Simulation summary

| Compound | Symmetry | Method | Vibrational free energy (50 K) [meV/atom] | Vibrational free energy (100 K) [meV/atom] | Vibrational free energy (200 K) [meV/atom] | Vibrational free energy (298 K) [meV/atom] | Vibrational free energy (600 K) [meV/atom] | Vibrational free energy (1000 K) [meV/atom] |
|---|---|---|---|---|---|---|---|---|
| Ag2HgGeSeS3 | Cm | r²SCAN | 27 | 20 | -7 | -44 | -202 | -470 |
| TaO2 | I41/a | r²SCAN | 67 | 65 | 56 | 40 | -47 | -216 |
| SrAg2F8 | I422 | r²SCAN | 47 | 43 | 27 | 1 | -117 | -330 |
| Ba4MnGa2S6F4 | Cmce | r²SCAN | 34 | 30 | 11 | -18 | -149 | -382 |
| LaNi2Si2 | I4/mmm | r²SCAN | 37 | 34 | 17 | -9 | -132 | -354 |
| NiMnSe2 | P-3m1 | r²SCAN | 26 | 22 | 2 | -30 | -172 | -420 |
| SrZn(SO4)2 | R-3 | r²SCAN | 89 | 87 | 77 | 61 | -21 | -181 |
| Y2MnS4 | Fd-3m | r²SCAN | 36 | 33 | 17 | -10 | -134 | -356 |
| half-Heusler TiCoAs | F-43m | r²SCAN | 44 | 42 | 31 | 10 | -94 | -291 |
| sapphire (Al2O3) | - | r²SCAN | 93 | 93 | 90 | 83 | 28 | -96 |
| HP2-SiS2 | P21/c | r²SCAN | 56 | 54 | 42 | 22 | -79 | -268 |
| M'-type DyTaO4 | - | r²SCAN | 67 | 66 | 56 | 39 | -49 | -220 |
| Zr2NiRuBi2 | I-42d | r²SCAN | 28 | 24 | 3 | -28 | -168 | -413 |
| HfFe2Si2 | Pbcm | r²SCAN | 46 | 44 | 31 | 10 | -96 | -296 |
| BaSbO2Cl | Cmcm | r²SCAN | 44 | 40 | 23 | -4 | -126 | -345 |
| Bi2MgTiO6 | P1 | r²SCAN | 61 | 58 | 46 | 26 | -72 | -257 |